First-principles data

* Sr₄MgO₅ (space group I4/m): MACE-MPA-0 (machine-learned potential) isotropic shear modulus μ (Hill approximation) 58.10 GPa, modulus of elasticity (Hill average) 142.2 GPa, C11 164.7 GPa, C12 52.35 GPa, C13 42.23 GPa, C33 169.7 GPa
* In₂S₂Te (space group R3m): r2SCAN+D3(BJ) formation energy from the elements -0.59 eV/atom
* C₂₈H₁₂F₄N₄O₂S₂ (space group P-1), at 4 GPa: rVV10 (remark: without LO-TO splitting) ω_max(Γ) 3155 1/cm
* V₂Sn₃S₆Se₄ (space group P3m1): TM magnetic moment per atom 0.14 μ_B/atom